interstitial O near the interface of amorphous HfO2 on amorphous InGaZn4O7, 0.5 Å into the amorphous InGaZn4O7 from interface 1, bonded to 2 O at charge +2, bonded to 2 Hf + 1 Zn at charge -2 by hybrid DFT (HSE06) (remark: one site in one model; a metastable level; the defect moves or rebonds away from this site; this method missed its lab check; includes rebonding) => configuration coordinate displacement ΔQ for the 0/-1 transition 6.6 amu^½ Å
hydroxylated alpha-Al2O3 (0001) carrying 15.3 × 10¹⁴ bridging OH/cm², band of the O-H stretch of hydrogen-bonded OH bonded to two Al (2 modes per cell) at the reacting site before the step O-H* + (O)2MoF4* → (O)3MoF3* + HF (earlier: MoF6 binds at O-H and loses F as HF, then the grafted group loses F as HF to another O-H), 1.4 nm² cell by r²SCAN+rVV10 (remark: not checked against measurements) => absolute IR intensity A per cell (E-field perpendicular to the surface) 50 km/mol
I-covered Rh(100) at a coverage of 0.9 I atoms/nm², starting from the clean surface, removal of one surface atom as Rh(g), 1.15 nm² cell by RPBE//r²SCAN+rVV10 (remark: not checked against measurements; an upper bound) => minimum removal energy over the sites sampled, any ligands coming from the surface 5.48 eV
Rh2Si in Pnma, Co2Si-type structure, axes b < a < c, in tension along [100], other stresses relaxed by DFT-PBEsol => true stress at 1% tensile strain 1.28 GPa, true stress at 2.5% tensile strain 2.91 GPa, true stress at 5% tensile strain 4.80 GPa, true stress at 7.5% tensile strain 6.16 GPa, true stress at 10% tensile strain 7.19 GPa, true stress at 12.5% tensile strain 8.44 GPa
aqueous-phase scission of the Si-C linkage by F⁻ in the Si(OH)3-CH3 cluster representing a low-κ organosilicate dielectric, no further explicit waters, etchant at 1 mol/L, associative path by DLPNO-CCSD(T)/CBS//B3LYP-D4 plus ωB97M-V/SMD solvation (remark: this method missed its lab check; B3LYP-D4 and ωB97M-V disagree, so the saddle may be misplaced; with so few waters the barrier may be far off) => Gibbs free energy of activation ΔG‡ at 25 °C for the greatest climb from the reactants or any previously reached minimum 109.9 kJ mol⁻¹, log10 of the reaction rate per bond in 1/s from the Eyring equation at 25 °C with 1 M etchant -6.5
the aqueous cleavage of the In-O bond of In(OH)2(H2O)-OSi(OH)3 (a cluster model of a silicate of In) by H2O2 (keeping its O-O bond), 3 further explicit waters, etchant at 1 mol/L, a path on which the metal first binds the new group by PBE0-D3(BJ)/SMD//B3LYP-D4 (remark: this method missed its lab check; a structure keeps a stray imaginary mode; the metal has fewer neighbors than in many solids, so may react far more easily than its film; the metal may hold too few waters; ωB97M-V's barriers on metals are below measured ones; forms with a further bridge, which can be much lower, were left out) => Gibbs free energy of activation ΔG‡ at 25 °C for the greatest climb from the reactants or any previously reached minimum 37.8 kJ mol⁻¹, log10 of the reaction rate per bond in 1/s from the Eyring equation at 25 °C with 1 M etchant 6.2
amorphous In-Zn-O with In:Zn = 1:5, Zn atom (neighbours O at 1.94, 1.95, 1.99 and 2.04 Å; nearest metal Zn at 2.76 Å; 2.49 Å from the defect) at interstitial H (charge +1; as a hydroxyl; nearest metals Zn at 2.2 Å, Zn at 2.4 Å, Zn at 2.5 Å, Zn at 2.6 Å and Zn at 3.0 Å) by DFT (r2SCAN) (remark: not checked against measurements; a learned potential made the glass; includes a lasting rearrangement of the glass; without the cell's charged background, about 0.2 eV higher per unit of positive charge; with the core hole its sign may differ) => initial-state Zn 1s core-level binding energy shift relative to the Zn average in the defect-free film 0.29 eV, defect-induced initial-state shift in the Zn 1s binding energy of the same atom 0.46 eV
Mo(110)-(2×1)-O, 0.5 ML O in threefold hollow sites, one impact of a neutral 50 eV Ar atom, incident at 75° from the normal, on a line that passes 1.77 Å from O 1.1 Å above the top and 0.94 Å from O 1.1 Å above the top, slab at 0 K, at the moment of the greatest force on the projectile by r²SCAN+rVV10 on r²SCAN geometries (remark: not checked against measurements; one trajectory, not a mean) => potential energy relative to the slab at rest and the projectile at infinity 4.80 eV
Si(111), with one OH on each top Si atom, band of the rock of CH3 bonded to Si (mixed with the antisymmetric Si-C stretch of CH3 bonded to Si; the 2nd highest in wavenumber of 3 such; 2 modes per cell) at the reacting site after the step O-H* + SiMe3(NMe2) → O-SiMe3* + HNMe2, 1.2 nm² cell by r²SCAN+rVV10 (remark: an idealized termination; the product may have lower forms) => relative contribution of the named vibration to the band 59 %
GaN, Mg–Cd defect pair (Mg_Ga–Cd_Ga), net spin 1 μB at charge -1 and 0 μB at charge -2 by DFT (r2SCAN) (remark: the pair isn't bound at some charges; such barriers missed their lab check, and real ones can be far lower) => classical electron capture barrier at charge -1 from the configuration coordinate diagram 0.76 eV, ΔEb for e⁻ capture (Marcus), initial charge state -1 1.34 eV, Marcus barrier for valence-band hole capture by the -2 charge state 0.16 eV
amorphous In2O3, In atom (bonded to 6 O at 2.07 to 2.24 Å), defect-free, quenched sample 7 by r²SCAN with semicore states (remark: such values missed their lab check, which had only other elements; a learned potential made the glass) => QCC C_Q for In-115 143 MHz
quartz (SiO2) in P3221, #154, H–P defect pair (H_i–P_Si), net spin 0 μB at charge +2 and 1 μB at charge +1 by HISS (remark: it has rearranged away from the named sites; one charge is never the lowest (negative U); the pair isn't bound at some charges; one vibration describes it poorly; such values missed their lab check) => mean number of phonons emitted (Huang–Rhys factor) on relaxing in charge state +2 from the charge +1 geometry 73, effective vibrational energy ħΩ of the charge +2 state along the +2/+1 configuration coordinate 67 meV, effective vibrational energy ħΩ of the charge +1 state along the +2/+1 configuration coordinate 40 meV
hydroxylated MgO(111), with 13.1 bridging OH per nm², reacted acetylacetone (enol) (split into C5H7O2 (with no bond to the surface) and H (on O)), coverage 1.09 per nm² by r²SCAN on r²SCAN+rVV10 geometries (remark: other products may be lower) => adsorption-induced vacuum level shift ΔE_vac (relative to the surface without adsorbate) 1.08 eV
beta-Ga2O3, Li–Cl defect pair (Li_Ga–Cl_O), charge 0, spin 1/2, on the Ga site with 4 O at a mean 1.84 Å and the O site with 3 Ga at a mean 1.91 Å, about C1 symmetry, nucleus: Ga with 4 O at 1.83 to 1.86 Å, 3.28 Å from the atom with the most spin by PBEsol on HSE06 geometries (remark: the sign means little, as η is near 1) => ⁶⁹Ga quadrupole coupling constant 17.4 MHz
amorphous Ga-Zn oxide (Ga:Zn = 5:1), Zn atom (bonded to 4 O; 3.85 Å from the defect) at interstitial H (charge +1; as a hydroxyl; nearest metals Ga at 2.4 Å, Zn at 2.5 Å, Ga at 3.0 Å, Ga at 3.1 Å and Ga at 3.2 Å) by HSE06 on r²SCAN geometries (remark: such values missed their lab check; a learned potential made the glass) => ⁶⁷Zn NMR quadrupolar coupling parameter C_Q -22.2 MHz
the aqueous cleavage of the Si-Si bond of Si(SiH3)F2-SiH3 (a cluster model of silicon) by HF2⁻, 4 further explicit waters, etchant at 1 mol/L, associative path by r²SCAN-D4/SMD//B3LYP-D4 (remark: this method missed its lab check) => Gibbs free energy of the reactant complex relative to the separated reactants at 25 °C 19.6 kJ mol⁻¹, free energy of intermediate 1 (adduct) at 25 °C with respect to the separated reactants -2.0 kJ mol⁻¹, ΔG_TS2 (Si-F bond forming + H transfer, T = 25 °C, relative to the free reactants) 21.7 kJ mol⁻¹, free energy of intermediate 2 (an adduct) with respect to the isolated reactants at 25 °C 7.5 kJ mol⁻¹, ΔG of the third saddle point relative to separated reactants, breaking of the Si-Si bond, 25 °C 43.0 kJ mol⁻¹, ΔG(INT3) vs. separated reactants (bond broken, new group on the center, 25 °C) 20.0 kJ mol⁻¹